Simulation summary

Task: estimate the rev-vdW-DF2 result for the reaction Rh(hfac)(CO)2* → Rh(CO)2* + hfac* on Rh(211) precovered with 11.2 B per nm² (1.78 nm² cell, hfac: hexafluoroacetylacetonate) (remark: the surface itself rearranges; DFT didn't follow the whole path).
Answer: d_TS(Rh-O), breaking bond 3.37 Å, magnitude of the TS imaginary frequency with the slab atoms held fixed 33 cm-1, net Bader charge of the adsorbate at the transition state -1.15 e and zero-point energy correction to the forward activation energy -0.02 eV